Calculated properties

1. Br-covered (11.5 per nm²) rearranged C54-TiSi<sub>2</sub>(001), starting from the bare surface, reaction Br(g) → Br(surface), 1.57 nm² slab cell: RPBE//r2SCAN+rVV10 (remark: not checked against measurements; a rebuilt layer, which a real surface needn't reach) cumulative average reaction energy up to this coverage, starting from zero -2.39 eV
2. H-saturated 4H-SiC(000-1) (one H on each topmost C) after 4.1 H/nm² of adsorption, reaction 1/2 H2(g) → H(surface), 0.98 nm² slab cell: (RPA+rSE)@PBEsol//r2SCAN+rVV10 (remark: r2SCAN+rVV10 missed its lab check on metals; a rebuilt layer, which a real surface needn't reach; on the hexagonally stacked one of this polytype's two terraces) cumulative average reaction energy up to this coverage, starting from zero 0.37 eV
3. (10-10) surface of GaN, capped with one OH per top-layer Ga and one H per top-layer N, after uptake of 2.0 HF per nm², reaction HF(g) → HF(surface, split or whole), 0.99 nm² slab cell: RPBE//r2SCAN+rVV10 (remark: not checked against measurements; a rebuilt layer, which a real surface needn't reach) cumulative average reaction energy up to this coverage, starting from zero -0.66 eV, average reaction energy from 1.0 per nm² to this coverage -0.31 eV
4. β-Si<sub>3</sub>N<sub>4</sub>(10-10) surface with NH<sub>2</sub> and NH densities of 4.5 and 4.5 per nm², after 6.0 HF per nm² were adsorbed, reaction HF(g) → HF(surface, split or whole), 1.32 nm² slab cell: r2SCAN+rVV10 (remark: not checked against measurements) cumulative average reaction energy up to this coverage, starting from zero -1.43 eV, average reaction energy from 4.5 per nm² to this coverage -1.11 eV
5. O adsorbed on clean InP(110), coverage 8.2 nm⁻², reaction O(g) → O(surface), 1.47 nm² slab cell: RPBE//r2SCAN+rVV10 (remark: r2SCAN+rVV10 missed its lab check on metals; a rebuilt layer, which a real surface needn't reach) cumulative average reaction energy up to this coverage, starting from zero -5.54 eV
6. hexagonal La<sub>2</sub>O<sub>3</sub>(0001), originally bare, after O-to-Cl substitution of 1.7 O per nm² at 2 Cl per replaced O, reaction O(surface) + Cl2(g) → 2 Cl(surface) + 1/2 O2(g), 1.20 nm² slab cell: r2SCAN+rVV10 (remark: not checked against measurements) cumulative average reaction energy up to this coverage, starting from zero -2.14 eV
7. iridium (100) surface, bare before adsorption, with 0.9 × 10¹⁴ F atoms/cm² adsorbed, reaction HF(g) → F(surface) + 1/2 H2(g), 1.18 nm² slab cell: RPBE//r2SCAN+rVV10 (remark: r2SCAN+rVV10 missed its lab check) cumulative average reaction energy up to this coverage, starting from zero 0.35 eV
8. rhodium (111) surface, bare before adsorption, with 24.1 × 10¹⁴ H atoms/cm² adsorbed, reaction 1/2 H2(g) → H(surface), 0.75 nm² slab cell: r2SCAN+rVV10 (remark: this method missed its lab check; a rebuilt layer, which a real surface needn't reach; r2SCAN+rVV10's magnetism here may be an artefact) cumulative average reaction energy up to this coverage, starting from zero -0.36 eV, average reaction energy from 16.1 per nm² to this coverage 0.12 eV
9. initially bare CoSi2(111), ending in a Si-Co-Si trilayer, after adsorbing 0.9 S per nm², reaction H2S(g) → S(surface) + H2(g), 1.10 nm² cell: r2SCAN+rVV10 (remark: not checked against measurements) cumulative average reaction energy up to this coverage, starting from zero -1.21 eV
10. Si(111)–OH (one OH per topmost Si) after F substitution at 7.8 sites per nm², reaction OH(surface) + 1/2 F2(g) → F(surface) + 1/2 O2(g) + 1/2 H2(g), 1.15 nm² slab cell: rev-vdW-DF2//r2SCAN+rVV10 (remark: r2SCAN+rVV10 missed its lab check on metals) cumulative average reaction energy up to this coverage, starting from zero -0.56 eV
11. rutile-type SnO<sub>2</sub>(110) with an adsorbed coverage of 4.7 H per nm² on the initially bare surface, reaction 1/2 H2(g) → H(surface), 1.29 nm² slab cell: rev-vdW-DF2//r2SCAN+rVV10 (remark: not checked against measurements; a rebuilt layer, which a real surface needn't reach; electrons probably enter the slab's conduction band, so it's sensitive to the cell and method; sensitive to the slab's thickness) cumulative average reaction energy up to this coverage, starting from zero -0.90 eV, average reaction energy from 3.1 per nm² to this coverage -0.51 eV
12. H-passivated Ge(110) (one H per top Ge atom) in which 6.6 H/nm² have been swapped for Br, reaction H(surface) + HBr(g) → Br(surface) + H2(g), 1.36 nm² slab cell: rev-vdW-DF2//r2SCAN+rVV10 (remark: r2SCAN+rVV10 missed its lab check on metals) cumulative average reaction energy up to this coverage, starting from zero -0.72 eV, average reaction energy from 4.4 per nm² to this coverage -0.46 eV
13. silver (100) surface, bare before adsorption, with 9.0 × 10¹⁴ O atoms/cm² adsorbed, reaction H2O(g) → O(surface) + H2(g), 1.33 nm² slab cell: r2SCAN+rVV10 (remark: this method missed its lab check; a rebuilt layer, which a real surface needn't reach) cumulative average reaction energy up to this coverage, starting from zero 1.78 eV
14. tungsten (110) surface, bare before adsorption, with 10.6 × 10¹⁴ S atoms/cm² adsorbed, reaction S(g) → S(surface), 0.85 nm² slab cell: RPBE//r2SCAN+rVV10 (remark: r2SCAN+rVV10 missed its lab check) cumulative average reaction energy up to this coverage, starting from zero -4.94 eV
15. cubic TaN(100) + 15.6 F/nm² (adsorbed on the bare surface), reaction HF(g) → F(surface) + 1/2 H2(g), 0.77 nm² slab cell: rev-vdW-DF2//r2SCAN+rVV10 (remark: not checked against measurements; a rebuilt layer, which a real surface needn't reach; r2SCAN+rVV10's magnetism here may be an artefact; the slab may be too thin; the starting surface has a lower form) cumulative average reaction energy up to this coverage, starting from zero -1.62 eV
16. initially bare Nb(110), after adsorbing 13.0 S per nm², reaction H2S(g) → S(surface) + H2(g), 0.92 nm² cell: rev-vdW-DF2//r2SCAN+rVV10 (remark: r2SCAN+rVV10 missed its lab check; a rebuilt layer, which a real surface needn't reach) cumulative average reaction energy up to this coverage, starting from zero -2.52 eV
17. restructured α-cristobalite-phase SiO<sub>2</sub>(101) with NH<sub>2</sub> present, after adsorbing 2.5 HF per square nanometre, reaction HF(g) → HF(surface, split or whole), 1.63 nm² slab cell: HSE06//r2SCAN+rVV10 (remark: not checked against measurements; the surface is metastable, as it has a lower form) cumulative average reaction energy up to this coverage, starting from zero -1.13 eV, average reaction energy from 1.2 per nm² to this coverage -1.18 eV
18. diamond(111), with one H on each top C atom, after replacing 18.3 H per nm² by Cl, reaction H(surface) + HCl(g) → Cl(surface) + H2(g), 0.88 nm² slab cell: r2SCAN+rVV10 (remark: this method missed its lab check on metals; a rebuilt layer, which a real surface needn't reach) cumulative average reaction energy up to this coverage, starting from zero 2.09 eV, average reaction energy from 13.7 per nm² to this coverage 2.04 eV
19. initially bare Ru(10-10), after adsorbing 17.4 S per nm², reaction H2S(g) → S(surface) + H2(g), 0.92 nm² cell: r2SCAN+rVV10 (remark: this method missed its lab check; a rebuilt layer, which a real surface needn't reach; r2SCAN+rVV10's magnetism here may be an artefact) cumulative average reaction energy up to this coverage, starting from zero -1.25 eV
20. Cl adsorbed on clean GaAs(110), coverage 11.8 nm⁻², reaction 1/2 Cl2(g) → Cl(surface), 1.35 nm² slab cell: r2SCAN+rVV10 (remark: this method missed its lab check on metals; a rebuilt layer, which a real surface needn't reach) average reaction energy from 8.9 per nm² to this coverage -1.35 eV
21. initially adsorbate-free monoclinic WO<sub>3</sub>(001) after uptake of 5.5 HCl per nm², reaction HCl(g) → HCl(surface, split or whole), 1.08 nm² slab cell: HSE06//r2SCAN+rVV10 (remark: not checked against measurements) cumulative average reaction energy up to this coverage, starting from zero -0.46 eV, average reaction energy from 3.7 per nm² to this coverage -0.53 eV
22. (010)-oriented NiSi (Pnma axes, b shortest) with 3.5 sulfur atoms per square nanometer adsorbed on its previously bare surface, reaction S(g) → S(surface), 1.13 nm² slab cell: RPBE//r2SCAN+rVV10 (remark: not checked against measurements; a rebuilt layer, which a real surface needn't reach; the starting surface has a lower form) cumulative average reaction energy up to this coverage, starting from zero -4.48 eV
23. F-modified monoclinic HfO<sub>2</sub>(001) carrying 7.6 bridging F per nm², after each of 2.8 O per nm² was replaced by 2 F, reaction O(surface) + 2 HF(g) → 2 F(surface) + H2O(g), 1.05 nm² slab cell: HSE06//r2SCAN+rVV10 (remark: not checked against measurements; a rebuilt layer, which a real surface needn't reach; the starting surface has a lower form) cumulative average reaction energy up to this coverage, starting from zero -1.62 eV, average reaction energy from 1.9 per nm² to this coverage -1.49 eV
24. initially clean bixbyite Y<sub>2</sub>O<sub>3</sub>(111) with 4.6 O atoms per nm² each replaced by 2 Br, reaction O(surface) + Br2(g) → 2 Br(surface) + 1/2 O2(g), 1.94 nm² slab cell: r2SCAN+rVV10 (remark: not checked against measurements; a rebuilt layer, which a real surface needn't reach) cumulative average reaction energy up to this coverage, starting from zero -1.18 eV
25. initially bare amorphous InGaZnO<sub>4</sub> surface at an adsorbed HCl coverage of 12.0 nm⁻², reaction HCl(g) → HCl(surface, split or whole), 1.16 nm² slab cell: RPBE//r2SCAN+rVV10 (remark: not checked against measurements; a rebuilt layer, which a real surface needn't reach; one patch of a glass that a learned potential made) cumulative average reaction energy up to this coverage, starting from zero -1.06 eV, average reaction energy from 7.7 per nm² to this coverage -1.03 eV